[ωB97M-V/SMD//B3LYP-D4 with no outer waters] uncharged aqueous species [Mo(C6H4O2)(OH)2(H2O)2], distorted octahedral, triplet, ligand bound by 2 phenolic O; ligand, in any protonation state: catecholate: q_IAO(Mo) = 1.68 e, ligand IAO charge, catecholate = -1.12 e, average net charge per water ligand from IAO population analysis = 0.16 e, average net charge per OH⁻ ligand from IAO population analysis = -0.44 e, net atomic charge of the most positive H from IAO population analysis = 0.444 e, unpaired spin population on the Mo atom = 1.87